Computed values

- 3C-SiC, silicon-site antimony (Sb<sub>Si</sub>), 1×10²⁰ cm⁻³ of defects in the +1 charge state, neglecting phonon-carrier scattering: r2SCAN + T-matrix and Boltzmann transport (remark: this method missed its lab check on dopants that give free carriers; the defect's scattering is probably a little low; may not be converged in the phonon mesh) lattice thermal conductivity κ<sub>L</sub> at 300 K including only the force-constant perturbation of the defect 416 W/mK